{"compound": "As₂O₃", "space_group": "R3m", "system": "-2% uniaxial strain along [1-100]", "method": "HSE06+D3", "remark": "doubtful", "electron effective mass [electron masses]": 0.41}
{"compound": "InS₃Sb₃Te₃", "space_group": "Pm", "system": "on the lattice of BiSb3S3Te3", "method": "HSE06+D3(BJ)", "calculated smallest direct gap [eV]": 0.895}
{"compound": "Cu₂FeNiZr₈", "space_group": "P422", "system": "+1.8% shear strain between [001] and [110]", "method": "DFT-HSE06", "density of states within about 0.4 eV of the Fermi level [states/eV per atom]": 0.838, "energy relative to the unstrained cell [meV/atom]": 0.373, "shear stress [GPa]": 0.371}
{"compound": "Cd₃Se₅TeZn₃", "space_group": "P3m1", "method": "DFT-PBEsol", "electron effective mass [electron masses]": 0.06}
{"compound": "As₂Nb₃P₂Ta", "space_group": "Cm", "method": "DFT-r2SCAN", "lattice constant a [Å]": 12.07, "lattice constant b [Å]": 3.392, "lattice constant c [Å]": 6.800, "density [g/cm³]": 8.345, "mean distance to the nearest neighbour [Å]": 2.554, "β of the conventional cell [°]": 106.2}
{"compound": "BaLaNiO₆Sb", "space_group": "Cm", "system": "at 2 GPa", "method": "DFT-PBEsol", "remark": "doubtful", "hole mass (harmonic mean over directions) [m_e]": 1.581}
{"compound": "CdTiN2", "space_group": "I-42d", "method": "DFT-PBEsol", "elastic constant C13 [GPa]": 131.0, "elastic constant C33 [GPa]": 180.7, "elastic constant C44 [GPa]": 62.24, "Poisson's ratio (Hill average)": 0.361, "longitudinal speed of sound in a polycrystal [km/s]": 6.082, "transverse speed of sound in a polycrystal [km/s]": 2.834}
{"compound": "Al₆As₂N₃P", "space_group": "Cm", "method": "PET-MAD-S 1.6 (machine-learned potential)", "bulk modulus [GPa]": 124}
{"compound": "Li₈O₈PbSn", "space_group": "Amm2", "system": "on the lattice of Li8SnGeO8", "method": "GW (G0W0@r2SCAN)", "calculated band gap [eV]": 4.26}
{"compound": "ClMg₂N", "space_group": "P6̄m2", "method": "r2SCAN+rVV10", "density of states within about 0.4 eV of the Fermi level [states/eV per atom]": 0.711}
{"compound": "Co₂Cu₃Ni₂", "space_group": "Imm2", "system": "at 4 GPa", "method": "DFT-r2SCAN", "density of states within about 0.2 eV of the Fermi level [states/eV per atom]": 0.750, "spin polarisation near the Fermi level [%]": -59.91, "largest spin moment on one atom [μB]": 1.903}
{"compound": "NiO₃Sr", "space_group": "Pm3̄m", "method": "r2SCAN+rVV10", "remark": "doubtful", "magnetic moment [μB per atom]": 0.28}
{"compound": "Mg₄S₃Te₃Zn₂", "space_group": "P3m1", "system": "at 3 GPa", "method": "DFT-HSE06", "electron effective mass [electron masses]": 0.24}
{"compound": "TlZr₅", "space_group": "P6̄2m", "method": "r2SCAN-L", "remark": "doubtful: it includes the strain energy of another functional's geometry", "energy relative to the Cmmm structure [meV/atom]": 38.72}
{"compound": "AsGe₂La₄Ni₄P", "space_group": "Imm2", "system": "+1.6% uniaxial strain along [010]", "method": "PET-MAD-S 1.6 (machine-learned potential)", "volume [Å³ per atom]": 20.5}
{"compound": "Ba2Pd4As3Sb", "space_group": "P-4m2", "method": "DFT-HSE06", "calculated band gap [eV]": 0.00}
{"compound": "Ti5Rh3", "space_group": "P4/mmm", "method": "DFT-PBEsol", "density of states within about 0.2 eV of the Fermi level [states/eV per atom]": 0.784}
{"compound": "FeHf₃", "space_group": "P4/mmm", "method": "DFT-r2SCAN", "calculated band gap [eV]": 0.00}
{"compound": "MgTi3Ni4", "space_group": "R-3m", "method": "SevenNet-0 (machine-learned potential)", "bulk modulus [GPa]": 139}
{"compound": "BaGa2B2O7", "space_group": "R32", "method": "MACE-MPA-0 (machine-learned potential)", "lowest optical phonon at the zone centre (negative if imaginary) [cm⁻¹]": -97.40}
{"compound": "NbPtS₆Sn", "space_group": "P3m1", "method": "MS-PBEl", "remark": "doubtful: it includes the strain energy of another functional's geometry", "formation energy [eV per atom]": -0.49}
{"compound": "perovskite NNbO₂Sr", "method": "DFT-PBEsol", "bulk modulus [GPa]": 184}
{"compound": "MnNa₂O₈P₂Pb", "space_group": "P3̄m1", "method": "DFT-PBEsol", "magnetic moment [μB per atom]": 0.36}
{"compound": "FeMn₂Ni₉", "space_group": "P3̄m1", "method": "PBEsol+SOC", "magnetic moment [μB per atom]": 1.22}